Computed values

wurtzite GaN with Ca on 8.33% of the cation sites and Nb on 4.17% of the cation sites, stress-free, one quasi-random Ga42Ca4Nb2N48 cell by DFT-LDA (remark: not checked against measurements) → k_t² 3.3 %
GaN (wurtzite), Lu content 33.3% of cation sites, (0001) epitaxial film, +2% biaxial strain, alloy modeled by one Ga32Lu16N48 SQS by DFT-LDA (remark: not checked against measurements) → k_t² 18.4 %